- Fe9Zr2Sc in R-3m: r2SCAN V/N 14.3 A^3/atom